Calculated properties

compound	space group	theory	imaginary refractive index k of the film at 365 nm	film RI at 365 nm
MoSi2-type FeAl₂	I4/mmm	r2SCAN, with independent particles	2.81	3.22
Pm6HgSe4	Cmcm	r2SCAN, with independent particles	1.34	1.72
Fe2Co3Ge	P-3m1	r2SCAN, with independent particles	3.07	2.53
CoTiO3	R-3	r2SCAN with the gap of HSE06, with independent particles	0.07	2.73